Calculated properties

[B3LYP-D4/C-PCM with 12 explicit outer waters] [Mn(OH)(H2O)5]²⁺ complex in water, octahedral geometry, quintet state (remark: a structure keeps a stray imaginary mode): d_avg(Mn–OH) = 1.830 Å, mean Mn–O(water) bond distance = 2.101 Å, average number of hydrogen bonds donated to outer-sphere water molecules = 10.3, mean number of hydrogen bonds donated to the solute by outer-shell water molecules = 3.3